Calculated properties

CaMgSbI, two-dimensional crystal, two monolayers in the same orientation, iodine above antimony / rVV10 / bilayer binding energy: 0.237 J/m^2
GaTeSiAs, two-dimensional crystal, parallel-stacked bilayer, Te on top of Te / r²SCAN+D3(BJ) / bilayer binding energy: 0.263 J/m^2
lutetium oxybromide, two-dimensional crystal, two monolayers in the same orientation, bromine above lutetium / vdW-DF-C09 / bilayer binding energy: 0.293 J/m^2
VSe2H, two-dimensional crystal, parallel-stacked bilayer, Se on top of Se / rVV10 / bilayer binding energy: 0.330 J/m^2
silicon phosphide, two-dimensional crystal, two monolayers in the same orientation, phosphorus above silicon / PET-OMat-S+D3(BJ) (machine-learned potential) / bilayer binding energy: 0.390 J/m^2
nickel dioxide, two-dimensional crystal, bilayer, 180° twist, O on top of O / r²SCAN+D3(BJ) / bilayer binding energy: 0.217 J/m^2
BSe, sheet, two layers, turned 180°, Se over B / LDA / bilayer binding energy: 0.120 J/m^2
HfSSe, two-dimensional crystal, two monolayers in the same orientation, selenium above hafnium / rev-vdW-DF2 / bilayer binding energy: 0.260 J/m^2
LaFI2, two-dimensional crystal, two monolayers in the same orientation, iodine above lanthanum / r²SCAN+D3(BJ) / bilayer binding energy: 0.198 J/m^2
PbAt2, two-dimensional crystal, two monolayers in the same orientation, astatine above lead / rVV10 / bilayer binding energy: 0.270 J/m^2
Ag2BrI, sheet, two layers, turned 180°, I over Br / PET-MAD-S 1.6+D3(BJ) (machine-learned potential) / bilayer binding energy: 0.140 J/m^2
zinc metastannate, two-dimensional crystal, parallel-stacked bilayer, O on top of O / MACE-MPA-0+D3(BJ) (machine-learned potential) / bilayer binding energy: 0.193 J/m^2
Sb2SSe2, two-dimensional crystal, two monolayers in the same orientation, selenium above sulfur / PET-OMAD-S+D3(BJ) (machine-learned potential) / bilayer binding energy: 0.634 J/m^2
PbZnSeTe, two-dimensional crystal, two monolayers in the same orientation, selenium above zinc / LDA / bilayer binding energy: 0.195 J/m^2
ZrSeHI, two-dimensional crystal, bilayer, 180° twist, Se on top of I / vdW-DF-cx / bilayer binding energy: 0.224 J/m^2
Te2As2S, two-dimensional crystal, two monolayers in the same orientation, tellurium above sulfur / rVV10 / bilayer binding energy: 0.421 J/m^2